Relaxed structures from a DFT study of the gas-phase oxidative addition NbCp(CO)3 + CH3OH → NbH(CH3O)Cp(CO)3

They can include metastable forms and fragments. Learned potentials proposed many of the starting structures.

A free molecule (9 C, 9 H, 1 Nb and 4 O atoms, singlet), relaxed in ωB97X-D3(BJ):
23
pbc="F F F"
Nb -0.411 -0.167 0.132
C 0.36 2.325 1.771
H 1.397 1.956 1.938
H -0.229 2.06 2.674
H 0.414 3.43 1.725
O -0.202 1.815 0.604
C 1.231 0.428 -1.604
H 1.63 1.441 -1.619
C 0.044 0.003 -2.235
H -0.572 0.607 -2.901
C -0.19 -1.368 -1.881
H -0.984 -2.002 -2.273
C 0.865 -1.775 -1.013
H 1.028 -2.777 -0.619
C 1.731 -0.645 -0.829
H 2.647 -0.628 -0.239
C -1.506 -1.894 0.574
O -2.1 -2.83 0.868
C 0.704 -0.698 1.882
O 1.219 -1.077 2.823
C -2.312 0.73 -0.548
O -3.301 1.203 -0.825
H -1.465 -0.136 1.593

The reactants' complex (9 C, 9 H, 1 Nb and 4 O atoms, singlet), relaxed in ωB97X-D3(BJ):
23
pbc="F F F"
Nb 0.376 -0.416 0.168
C -0.262 -0.355 2.431
H 0.332 -0.861 3.191
C -0.142 1.016 2.052
H 0.572 1.735 2.452
C -1.146 1.282 1.088
H -1.295 2.236 0.579
C -1.887 0.096 0.853
H -2.743 -0.007 0.187
C -1.342 -0.924 1.69
H -1.719 -1.941 1.783
C -0.123 -1.578 -1.475
O -0.456 -2.274 -2.333
C 2.434 -0.202 0.27
O 3.576 -0.1 0.406
C 1.126 -2.292 0.529
O 1.555 -3.345 0.724
C -0.105 1.291 -2.666
H -1.151 1.077 -2.411
H -0.033 2.288 -3.128
H 0.26 0.519 -3.361
O 0.627 1.263 -1.434
H 1.548 1.493 -1.595

A free molecule (9 C, 9 H, 1 Nb and 4 O atoms, singlet), relaxed in ωB97X-D3(BJ):
23
pbc="F F F"
Nb -0.079 -0.077 0.036
C -1.506 1.214 2.475
H -1.746 2.146 1.93
H -0.603 1.414 3.084
H -2.34 0.99 3.165
O -1.315 0.135 1.603
C 1.581 0.79 -1.523
H 1.94 1.814 -1.454
C 0.47 0.345 -2.276
H -0.157 0.973 -2.908
C 0.325 -1.061 -2.084
H -0.41 -1.7 -2.571
C 1.365 -1.485 -1.203
H 1.573 -2.507 -0.893
C 2.136 -0.333 -0.863
H 3.017 -0.317 -0.223
C -1.112 -2.02 0.275
O -1.655 -3.008 0.415
C 1.188 -0.492 1.767
O 1.757 -0.626 2.739
C -1.878 0.828 -0.822
O -2.833 1.352 -1.139
H 0.282 1.624 0.47
